Crystal	System	Theory	Remark	Result
Cl dopant at the O site of amorphous Ga-Zn-O with cation ratio Ga:Zn = 1:5	mean over sites, Fermi level at the conduction band minimum, against ½Cl2 and ½O2	HSE06	a learned potential made the glass; not checked against measurements; some of its traps are shallow in r2SCAN, and may ionise in a larger cell	defect formation energy, q = -1 2.39 eV
gas-phase reaction SiF3(acac) → SiF2(acac) + F	acac: acetylacetonato	a collision-limit estimate on CCSD(T)//PBE0-D3(BJ)	not checked against measurements	log10 of the upper-bound first-order rate constant (s⁻¹) in the high-pressure limit at 200 °C -36.4; log10 of the upper-bound first-order rate constant (s⁻¹) in the high-pressure limit at 300 °C -27.1; log10 of the upper-bound first-order rate constant (s⁻¹) in the high-pressure limit at 400 °C -20.5
glassy SiO_x at x = 1.75 (Si40O70 structural model)	reaction Si-O + HF → Si-F + H-O of one molecule with one Si-O bond, at one 1.63 Å bond picked for a low product, with the attacked Si bonded to 4 O, and the leaving O to 2 Si at an angle of 139° to the bond, in the product	r²SCAN+rVV10	the glass is a bond-switching model	distance between the attacked Si and the leaving O 3.40 angstrom; distance between the attacked Si and the F of the molecule 1.58 angstrom; internuclear distance r from the transferred H to the F of the attacking molecule 2.85 angstrom; interatomic distance between the departing O and the migrating H 0.97 angstrom
substitutional C at the Si site 5.4 Å below the Sc-terminated ScSi(010) surface	axes c < a < b	r²SCAN+rVV10 on rescaled rev-vdW-DF2 geometries	the same calculation in rev-vdW-DF2 missed its lab check on pure metals; run without spin, though it may be magnetic	substitution energy of C for Si (C referenced to gas-phase CH4 minus 2 H2, Si to solid Si) 3.49 eV